r²SCAN+rVV10 predicts that CaMn2Sb2 (P-3m1) has a V/N of 26.0 A^3/atom.
DFT (r2SCAN) predicts that Ce3CuSi2 (Pnma) has a V/N of 22.3 A^3/atom.